formula	space group	case	theory	result
β-silver aluminum oxide	-	-	r²SCAN	lowest optical-branch frequency at the BZ center (negative for an imaginary mode) 48.99 1/cm; orientationally averaged electronic relative permittivity εr,∞ 3.854; zero-frequency electronic refractive index (directional average) 1.963
Pd-Cd compound Pd7Cd	Fm-3m, #225	+1.2% strain applied along the [110] axis	r2SCAN+D3(BJ)	volume per atom 15.1 Å³ per atom